DFT results

| compound | space group | system | method | remark | ω$_{max}$(Γ) [1/cm] |
|---|---|---|---|---|---|
| CuPO2 | I-42d | on the lattice of CuBO2 | r²SCAN | without LO-TO splitting | 651 |